Simulation summary

W₆Ag (#148) by mTASK -> electronic DOS in a window of about ±0.2 eV centered on the Fermi energy 0.475 states/eV per atom
gamma-CuTi-type TiAg, (101) face, 10.8 Å thick by r²SCAN (remark: doubtful) -> electronic DOS in a window of about ±0.2 eV centered on the Fermi energy 0.738 states/eV per atom
PtNiGe2 (P21/m) by TASK -> electronic DOS in a window of about ±0.2 eV centered on the Fermi energy 0.336 states/eV per atom
Tl₂RuCl₂Br₄ (#12) by r2SCAN-L -> electronic DOS in a window of about ±0.2 eV centered on the Fermi energy 0.321 states/eV per atom, spin polarization near the Fermi level -98.78 %, maximum spin magnetic moment on a single atom 1.445 μB
CaMg₅Pt₆ (#65), (010) face, 19.1 Å thick by r²SCAN -> electronic DOS in a window of about ±0.2 eV centered on the Fermi energy 0.298 states/eV per atom
FeSn₄ (#124), (101) face, 6.4 Å thick by GGA-PBEsol -> electronic DOS in a window of about ±0.2 eV centered on the Fermi energy 0.540 states/eV per atom, spin polarization near the Fermi level 5.05 %, maximum spin magnetic moment on a single atom 1.882 μB
YFe₂BSi (#107), (100) face, 5.6 Å thick by r²SCAN -> electronic DOS in a window of about ±0.2 eV centered on the Fermi energy 0.387 states/eV per atom, maximum spin magnetic moment on a single atom 2.616 μB
NbZnGa (#129), (001) face, 13.6 Å thick by GGA-PBEsol -> electronic DOS in a window of about ±0.2 eV centered on the Fermi energy 0.516 states/eV per atom
Fe8Ga (I4/mmm) by GGA-PBEsol -> electronic DOS in a window of about ±0.2 eV centered on the Fermi energy 0.994 states/eV per atom, spin polarization near the Fermi level 18.15 %, shear modulus (VRH average) 97.27 GPa, aggregate Young's modulus Y (VRH) 248.8 GPa, C11 252.0 GPa, C12 151.4 GPa
TaAsTe (#71), (100) face, 3.6 Å thick by r²SCAN -> electronic DOS in a window of about ±0.2 eV centered on the Fermi energy 0.678 states/eV per atom
Ag4Al3 (Immm), (100) surface, 4.6 Å film by r2SCAN+SOC (remark: doubtful) -> electronic DOS in a window of about ±0.2 eV centered on the Fermi energy 0.453 states/eV per atom
VPtSe₃Te (#6), 2D sheet, 1L by LDA -> electronic DOS in a window of about ±0.2 eV centered on the Fermi energy 0.441 states/eV per atom, spin polarization near the Fermi level 59.37 %, maximum spin magnetic moment on a single atom 0.915 μB
Zn₂InSb₂ (#164), (101̄1) face, 13.4 Å thick by HSE -> electronic DOS in a window of about ±0.2 eV centered on the Fermi energy 0.311 states/eV per atom
Au₂Cu (#139), (001) face, 17.2 Å thick by HSEsol+SOC (remark: doubtful) -> electronic DOS in a window of about ±0.2 eV centered on the Fermi energy 0.251 states/eV per atom
Pd₂AgSn₂ (#164), (101̄0) face, 11.8 Å thick by GGA-PBEsol -> electronic DOS in a window of about ±0.2 eV centered on the Fermi energy 0.403 states/eV per atom
UIrSi₃ (#107) by LDA -> electronic DOS in a window of about ±0.2 eV centered on the Fermi energy 1.603 states/eV per atom, spin polarization near the Fermi level 67.65 %, maximum spin magnetic moment on a single atom 1.760 μB
RuNi3Al4 (P4/mmm), (110) surface, 6.2 Å film by r²SCAN -> electronic DOS in a window of about ±0.2 eV centered on the Fermi energy 0.427 states/eV per atom
SrPd₂ZnAl (#119), (100) face, 4.2 Å thick by rev-vdW-DF2 -> electronic DOS in a window of about ±0.2 eV centered on the Fermi energy 0.334 states/eV per atom
HfNb₂Ge, slab model of the (001) surface, ~8 Å thick, indexed on the ordered crystal's axes by HSE -> electronic DOS in a window of about ±0.2 eV centered on the Fermi energy 0.708 states/eV per atom
RhIn₄ (#123) by r2SCAN+rVV10 -> electronic DOS in a window of about ±0.2 eV centered on the Fermi energy 0.499 states/eV per atom
Ca3PdCu (P21/m), (010) surface, 4.2 Å film by HSE12s+SOC -> electronic DOS in a window of about ±0.2 eV centered on the Fermi energy 0.574 states/eV per atom
Rh₂InP (#59), (100) face, 5.3 Å thick by r²SCAN -> electronic DOS in a window of about ±0.2 eV centered on the Fermi energy 0.536 states/eV per atom
Au₃Ag₄ (#71) by LDA -> electronic DOS in a window of about ±0.2 eV centered on the Fermi energy 0.259 states/eV per atom
SrPdAl3, (100) film, about 13 Å thick, with Mg for the outermost Al by GGA-PBEsol -> electronic DOS in a window of about ±0.2 eV centered on the Fermi energy 0.510 states/eV per atom